Computed values

When an O atom (neighbours Ga at 1.84 Å (which has 4 O), In at 2.10 Å (4 O), In at 2.14 Å (4 O); 3.48 Å from the defect) at an O vacancy (charge 0; the missing O was bonded to 3 In and 1 Zn; nearest metals In at 1.7 Å, Zn at 2.0 Å, In at 2.5 Å, In at 2.9 Å and In at 2.9 Å) in amorphous InGaZnO4 of low density (5.53 g/cm³) is calculated with LAK ΔSCF on r2SCAN geometries (remark: not checked against measurements; a learned potential made the glass), the core-level O 1s binding-energy shift (relative to its element's mean in the defect-free film) is 0.32 eV.